Computed values

r²SCAN+rVV10 run on monoclinic Li2SrPuCl8 (lithium strontium plutonium chloride) [P2/m, no. 10] finished: sizes of spin moments (with spin-orbit coupling, Pu) = 3.65 μB, net spin moment (with spin-orbit coupling) = 3.84 μB per formula unit
r²SCAN run on Cu2Au4Zn [I4/mmm] finished: field gradient Vzz (Cu) = 0.42 ×10²¹ V/m², field gradient's asymmetry (Cu) = 0.33, quadrupole coupling size (Cu) = 2.25 MHz, highest NQR line (Cu) = 1.15 MHz, field gradient Vzz (Zn) = 3.26 ×10²¹ V/m², field gradient's asymmetry (Zn) = 0.00
r²SCAN run on cubic Ti-Fe-Rh compound Ti2FeRh [Fm-3m, no. 225] finished: states at the Fermi level per eV per atom of its element (Ti 3d) = 0.61, states at the Fermi level per eV per atom of its element (Fe 3d) = 0.40, states at the Fermi level per eV per atom of its element (Rh 4d) = 0.25
r²SCAN run on cubic Sc-Hf-Co-Ir compound ScHfCoIr [F-43m, no. 216] (remark: metallic, and in good metals electrons carry most of the heat) finished: bulk over shear modulus = 2.04, longitudinal sound speed = 4.79 km/s, transverse sound speed = 2.61 km/s, mean sound speed = 2.91 km/s, Debye temperature = 341 K, minimum lattice thermal conductivity = 0.86 W/(m K)
r²SCAN run on KNa2PtO2 [Pnnm] finished: nearest neighbours (Pt–O) = 1.94 Å, nearest neighbours (Na–O) = 2.24 Å, nearest neighbours (K–O) = 2.85 Å
HSE run on NaCr5S8 [Cm] finished: calculated least direct gap = 2.35 eV
r²SCAN run on tetragonal Ca-Ti-Pt-Zn compound CaTiPt2Zn [I-4m2, no. 119] finished: unscreened plasma energy of free electrons = 3.15 eV, least unscreened plasma energy over polarisations = 2.90 eV, lowest plasmon = 10.93 eV, sunlight absorbed by an opaque piece = 49 %, daylight through a 10 nm film = 30 %, width of hyperbolic range = 0.00 eV
r²SCAN run on hexagonal Pt3IrO8 (platinum iridium oxide) [P6_3mc, no. 186] finished: calculated least direct gap = 0.41 eV
r²SCAN+U run on tetragonal BiMnRhO6 (bismuth manganese rhodium oxide) [P4_2nm, no. 102] finished: nearest neighbours (Mn–O) = 1.92 Å, nearest neighbours (Rh–O) = 1.99 Å, nearest neighbours (Bi–O) = 2.11 Å
r²SCAN+rVV10 run on monoclinic K3DyBi2Se6 (potassium dysprosium bismuth selenide) [C2/m, no. 12] finished: nearest neighbours (Dy–Se) = 2.88 Å, nearest neighbours (Bi–Se) = 2.95 Å, nearest neighbours (K–Se) = 3.26 Å
r²SCAN run on hexagonal Ca3FeN3 (calcium iron nitride) [P6_3/m, no. 176] finished: net moment = 0.00 μB per atom
r²SCAN+U run on Mg6ZnFeO8 [Cmmm] finished: electron mass (along c) = 0.35 m_e, electron mass (along b) = 0.35 m_e, electron mass (along a) = 0.36 m_e
r²SCAN run on trigonal YMgCu2Ge2 (yttrium magnesium copper germanide) [P-3m1, no. 164] finished: mean Bader charge (Y) = 1.68 e, mean Bader charge (Mg) = 1.62 e, mean Bader charge (Cu) = -0.51 e, mean Bader charge (Ge) = -1.14 e
r²SCAN run on monoclinic La-Pd-Au compound La5Pd5Au2 [C2/m, no. 12] finished: reflectance (450 nm) = 41 %, reflectance (550 nm) = 46 %, reflectance (633 nm) = 49 %, reflectance (650 nm) = 50 %
r²SCAN run on cubic Ta-V-W compound TaV4W [F-43m, no. 216] finished: states at Fermi level with spin-orbit coupling = 0.24 per eV per atom, cohesive energy with spin-orbit coupling = 5.73 eV/atom
r²SCAN run on monoclinic AgBi(CO3)2 [C2/c, no. 15] finished: distance to the next valence band = 0.00 eV
r²SCAN run on tetragonal Zr-Mo-Cu compound Zr4MoCu3 [P4/mmm, no. 123] finished: net moment = 0.00 μB per atom
r²SCAN run on Ca2RuGe2 [C2/m] finished: field gradient Vzz (Ru) = -3.17 ×10²¹ V/m², field gradient's asymmetry (Ru) = 0.40, quadrupole coupling size (Ru) = 35.3 MHz, highest NQR line (Ru) = 10.3 MHz
r²SCAN run on BaCa3Mg8 [R3m] finished: mean Bader basin volume (Ba) = 32.9 Å³, mean Bader basin volume (Ca) = 18.7 Å³, mean Bader basin volume (Mg) = 33.5 Å³
r²SCAN+rVV10 run on tetragonal Sr4Bi2Sb (strontium bismuth antimonide) [I-42d, no. 122] finished: interband ε2 (3 eV) = 8.5, interband ε2 (5 eV) = 8.0
r²SCAN run on YCuSn [P63mc] finished: mean interband ε2 from 800 to 2500 nm = 12
r²SCAN+rVV10 shifted to the HSE06 gap run on cubic Cs2TlInCl6 (cesium thallium indium chloride) [Fm-3m, no. 225] finished: onset of direct absorption at 10 per μm = 3.96 eV, direct absorption at 589 nm = 0.00 per μm, efficiency of an ideal solar cell 0.5 μm thick by direct absorption = 0.0 %
r²SCAN+rVV10 run on triclinic C10H10Cl2N6O [P-1, no. 2] finished: electrons per atom (filled shells, N 2p) = 3.4, band centre from the valence band top (filled shells, N 2p) = -5.24 eV, electrons per atom (filled shells, Cl 3p) = 5.1, band centre from the valence band top (filled shells, Cl 3p) = -3.34 eV
r²SCAN+rVV10 run on orthorhombic CsNaPdSb2 (cesium sodium palladium antimonide) [Cmcm, no. 63] finished: distance to the next valence band = 0.00 eV
r²SCAN run on Ba2PtCu [P21/m] finished: mean Bader basin volume (Ba) = 30.6 Å³, mean Bader basin volume (Pt) = 35.4 Å³, mean Bader basin volume (Cu) = 26.7 Å³
r²SCAN shifted to the HSE06 gap run on monoclinic Na2ZnGe2S6 [Cc, no. 9] finished: onset of direct absorption at 1 per μm = 3.63 eV, calculated onset above band gap = 0.14 eV, onset of direct absorption at 10 per μm = 4.14 eV, direct absorption at 589 nm = 0.00 per μm, efficiency of an ideal solar cell 0.5 μm thick by direct absorption = 0.8 %
r²SCAN run on tetragonal Sr-Pd-Au compound SrPd2Au4 [I4/mmm, no. 139] finished: field gradient Vzz (Sr) = 1.36 ×10²¹ V/m², field gradient's asymmetry (Sr) = 0.00, quadrupole coupling size (Sr) = 10.0 MHz, highest NQR line (Sr) = 1.67 MHz, field gradient Vzz (Pd) = -3.38 ×10²¹ V/m², field gradient's asymmetry (Pd) = 0.00
r²SCAN run on monoclinic La6Pt3Te (lanthanum platinum telluride) [P2_1/m, no. 11] finished: electrons per atom (filled shells, La 5d) = 2.1, band centre from the Fermi level (filled shells, La 5d) = -2.19 eV, electrons per atom (filled shells, La 4f) = 0.2, band centre from the Fermi level (filled shells, La 4f) = -2.49 eV, electrons per atom (filled shells, Pt 5d) = 8.8, band centre from the Fermi level (filled shells, Pt 5d) = -3.85 eV
r²SCAN+rVV10 run on monoclinic Rb2MoO2S2 [C2/c, no. 15] finished: hole mass (along c) = 1.2 m_e, hole mass (along b) = 1.3 m_e
r²SCAN run on tetragonal Cu-Au-Al compound Cu15AuAl4 [P4/mmm, no. 123] finished: states at the Fermi level = 0.32 per eV per atom
r²SCAN+rVV10 run on tetragonal Li2TlAlSe4 (lithium thallium aluminum selenide) [I-4, no. 82] finished: hole mass (in the ab plane) = 1.2 m_e, hole mass (along c) = 0.99 m_e
r²SCAN run on monoclinic AgAsS2 [C2/c, no. 15] finished: calculated least direct gap = 0.90 eV [lab value: AgAsS2 (phase not stated): smallest direct gap 2.14 eV (293 K, photoconductivity spectral maximum)]